1. intermetallic Ti4MoMn5 (P4/mmm): r²SCAN largest local spin moment inside an integration sphere 2.24 μB